DFT results

When the (10-10) surface of mercury(II) sulfide (HgS) in P6_3mc, No. 186 (7.2 Å slab) is calculated with PET-OMAD-S (machine-learned potential), the surface energy is 0.3 J/m². We ran PET-MAD-S 1.6 (machine-learned potential) on the (001) surface of C3Mo2Nb2Ta2 in C2/m, No. 12 (20.9 Å slab) and found that its surface energy is 2.5 J/m². We ran GGA-PBE on the (110) surface of I2KTl in P4/mmm, No. 123 (9.2 Å slab) and found that its surface energy is 0.1 J/m². We ran GGA-PBE on the (11-20) surface of N2NbTi in P-6m2, No. 187 (7.3 Å slab) (remark: doubtful: it includes the strain energy of another functional's geometry) and found that its surface energy is 2.7 J/m². When the (0001) surface of hexagonal Ni3Sn (10.5 Å slab) is calculated with PET-OMat-S (machine-learned potential), the surface energy is 1.4 J/m². When the (10-10) surface of wurtzite aluminum monophosphide in P6_3mc, No. 186 (6.7 Å slab) is calculated with GGA-PBEsol, the surface energy is 0.9 J/m². When the (010) surface of Ga2Li2SSe3 in Cm, No. 8 (7.9 Å slab) is calculated with PBE+D3 (remark: doubtful: it includes the strain energy of another functional's geometry), the surface energy is 0.4 J/m². We ran PET-OMat-S (machine-learned potential) on the (11-20) surface of GaAl2P3 in P3m1 (7.7 Å film) and found that its surface energy is 0.8 J/m². When the (11-20) surface of Al2NP in R-3m, No. 166 (6.3 Å slab) is calculated with DFT-LDA (remark: doubtful: it includes the strain energy of another functional's geometry), the surface energy is 0.6 J/m². When the (11-20) surface of ilmenite cadmium metastannate (11.0 Å slab) is calculated with GGA-PBE (remark: doubtful: it includes the strain energy of another functional's geometry), the surface energy is 1.1 J/m². We ran GGA-PBEsol on the (10-10) surface of cobalt monoaluminide (CoAl) in R-3m, No. 166 (5.4 Å slab) and found that its surface energy is 2.0 J/m². We ran GGA-PBEsol on the (11-20) surface of AgCl2Li in R3m, No. 160 (6.0 Å slab) and found that its surface energy is 0.1 J/m². When the (100) surface of CoHfNiSi2 in I-4m2, No. 119 (3.7 Å slab) is calculated with SevenNet-l3i5 (machine-learned potential), the surface energy is 1.9 J/m². We ran GGA-PBE on the (100) surface of β-gallia in C2/m, No. 12 (11.9 Å slab) (remark: doubtful: it includes the strain energy of another functional's geometry) and found that its surface energy is 0.5 J/m². We ran SevenNet-l3i5 (machine-learned potential) on the (010) surface of MoP2Ti in Imm2, No. 44 (9.9 Å slab) and found that its surface energy is 2.0 J/m². When the (100) surface of AsIn3P2 in Imm2, No. 44 (4.2 Å slab) is calculated with CHGNet 0.3.0 (machine-learned potential), the surface energy is 0.2 J/m². We ran RPBE on the (100) surface of As2Ga2In3P3 in Imm2, No. 44 (8.3 Å slab) (remark: doubtful: it includes the strain energy of another functional's geometry) and found that its surface energy is 0.4 J/m². When the (0001) surface of Ce2O3 in P-3m1 (11.9 Å film) is calculated with GGA-PBEsol, the surface energy is 0.8 J/m². We ran SevenNet-0 (machine-learned potential) on the (010) surface of In2N4ScY in Cm, No. 8 (6.6 Å slab) and found that its surface energy is 1.5 J/m². When the (11-20) surface of AgInTe2 in R3m (4.7 Å film) is calculated with PET-OMat-S (machine-learned potential), the surface energy is 0.1 J/m². When the (110) surface of AuLuSn in F-43m, No. 216 (4.6 Å slab) is calculated with PET-MAD-S 1.6 (machine-learned potential), the surface energy is 1.3 J/m². When the (110) surface of ordered Ga0.5Al0.5N in P4/mmm, No. 123 (6.2 Å slab) is calculated with SevenNet-0+D3(BJ) (machine-learned potential), the surface energy is 1.4 J/m². When the (11-20) surface of CGe4Si3 in P3m1, No. 156 (9.5 Å slab) is calculated with GGA-PBE, the surface energy is 0.7 J/m². We ran SevenNet-l3i5 (machine-learned potential) on the (100) surface of HfO4Si in P4/nbm, No. 125 (10.1 Å slab) and found that its surface energy is 0.8 J/m². When the (0001) surface of β-MoSi2 in P6222 (11.0 Å film) is calculated with vdW-DF-C09 (remark: doubtful: it includes the strain energy of another functional's geometry), the surface energy is 2.5 J/m². We ran r2SCAN+D4 on the (110) surface of magnesium monoxide (MgO) (9.0 Å slab) and found that its surface energy is 2.6 J/m². In experiments on MgO (Fm-3m), the mean surface energy is 1.04 J/m² (powder, smoke particles, heat of solution). When the (101) surface of PtS-type platinous oxide (10.7 Å slab) is calculated with PET-OMat-S (machine-learned potential), the surface energy is 0.8 J/m². When the (100) surface of scandium(III) phosphate (ScPO4) in I-4, No. 82 (5.7 Å slab) is calculated with MACE-MPA-0 (machine-learned potential), the surface energy is 0.3 J/m². When the (100) surface of LaO8V2Y in I-4m2, No. 119 (10.9 Å slab) is calculated with PET-MAD-S 1.6 (machine-learned potential), the surface energy is 0.6 J/m². When the (11-20) surface of Pb2Se3Sn in P-3m1, No. 164 (8.6 Å slab) is calculated with revTPSS (remark: doubtful: it includes the strain energy of another functional's geometry), the surface energy is 0.3 J/m². We ran GGA-PBEsol on the (101) surface of iron distannide (FeSn2) in I4/mcm, No. 140 (10.2 Å slab) (remark: not the ground state) and found that its surface energy is 0.9 J/m². We ran SevenNet-0+D3(BJ) (machine-learned potential) on the (0001) surface of tin(IV) oxide (SnO2) in P3_221, No. 154 (8.3 Å slab) and found that its surface energy is 0.8 J/m².